Task: estimate the GGA-PBEsol result for Rh (space group No. 225) (under uniaxial strain perpendicular to (110), in-plane lattice parameters fixed).
Answer: true tensile stress (at 1.2% tensile strain) 6.26 GPa, true tensile stress (at 3% tensile strain) 14.2 GPa, true tensile stress (at 6% tensile strain) 24.2 GPa and true tensile stress (at 9% tensile strain) 30.7 GPa

Task: estimate the RPBE result for Co (space group No. 194) (tensile loading in the [0001] direction, uniaxial stress state).
Answer: true tensile stress (at 1% tensile strain) 3.18 GPa, true tensile stress (at 2.5% tensile strain) 7.57 GPa, true tensile stress (at 5% tensile strain) 13.9 GPa, true tensile stress (at 7.5% tensile strain) 19.1 GPa and true tensile stress (at 10% tensile strain) 23.4 GPa

Task: estimate the GGA-PBEsol result for ordered Os-for-Mo substitution (1 per 16 Mo sites) in Mo (space group No. 229) (neutral Mo₁₅Os supercell, space group Pm-3m, uniaxial tension along [100], transverse stresses relaxed).
Answer: true tensile stress (at 1% tensile strain) 3.70 GPa, true tensile stress (at 2.5% tensile strain) 8.96 GPa, true tensile stress (at 5% tensile strain) 16.6 GPa, true tensile stress (at 7.5% tensile strain) 22.1 GPa, true tensile stress (at 10% tensile strain) 25.6 GPa and true tensile stress (at 11.2% tensile strain) 26.3 GPa

Task: estimate the r²SCAN result for ordered Sb-for-Ru substitution (1 per 16 Ru sites) in Ru (space group No. 194) (neutral Ru₁₅Sb supercell, space group P-6m2, uniaxial tension along [0001], all other stress components relaxed) (remark: run without spin, though a magnetic state lies lower at the highest stress).
Answer: true tensile stress (at 10.9% tensile strain) 33.4 GPa and true tensile stress (at 12.5% tensile strain) 32.4 GPa